DFT results

Q: What does PET-MAD-S 1.6+D3(BJ) (machine-learned potential) give for tetragonal HgClI (P-4m2, tetragonal)?
A: The average volume per atom is 33.8 Å³ per atom.